DFT (r2SCAN) run on amorphous InGaZnO4 (cooled at 3 K/ps), O atom (bonded to 1 In and 3 Zn; 3.65 Å from the defect) at an O vacancy (charge +2; the missing O was bonded to 1 In, 2 Ga and 1 Zn; nearest metals In at 2.2 Å, Zn at 2.4 Å, Ga at 2.5 Å, Ga at 2.8 Å and In at 3.1 Å) (remark: not checked against measurements; a learned potential made the glass; without the cell's charged background, about 0.2 eV higher per unit of positive charge; with the core hole its sign may differ) finished: O 1s binding energy shift in the initial-state approximation, relative to the O mean in the pristine film = 0.03 eV, O 1s binding energy shift without final-state effects, relative to the same atom in the absence of the defect = 0.13 eV